Simulation summary

At the r2SCAN+rVV10 level, barium stannate (110) with a perovskite calcium stannate (001) overlayer (remark: this method missed its lab check) shows a barrier height for holes going from CaSnO3 to BaSnO3 of -0.05 eV and a barrier height for electrons going from BaSnO3 to CaSnO3 of 1.58 eV. At the HSE06 level, copper indium telluride (001) with an aluminum antimonide (100) overlayer, fit 3 (remark: not checked against measurements) shows a barrier height for holes going from AlSb to CuInTe2 of -0.41 eV and a barrier height for electrons going from CuInTe2 to AlSb of 0.31 eV.